DFT results

In₄AsPSb₂ (Pm), uniaxial strain ε = -1% along [100] by PBE => longest distance from In to its first shell of neighbours 2.872 Å, mean transverse strain 0.345 %
Al₂In₅N₇ (C2), +1.6% (001) biaxial strain by PBEsol => longest distance from In to its first shell of neighbours 2.195 Å, strain normal to the (001) plane -1.674 %
GaInO₃ (Cm), +2.4% (001) biaxial strain by PBEsol => longest distance from In to its first shell of neighbours 2.223 Å, strain normal to the (001) plane -1.151 %
AgIn (C2/m), +1.5% biaxial strain in the (001) plane by r²SCAN => longest distance from In to its first shell of neighbours 3.148 Å, strain normal to the (001) plane -1.283 %